Simulation summary

When breakdown of CHCCCHO already adsorbed on molybdenum (110) into CCCHO* and CH* is calculated with optB88-vdW//rev-vdW-DF2 (remark: the same calculation in rev-vdW-DF2 missed its lab check), the E_a from the adsorbed reactant is 0.71 eV.
We ran rev-vdW-DF2 on the reaction SiH2CH2CHCH2* → SiHCH2CHCH2* + H* on Ni/Si-terminated NiSi(111) (remark: this method missed its lab check; the barrier may be too low, as DFT didn't follow the whole path) and found that its E_a from the adsorbed reactant is 0.42 eV.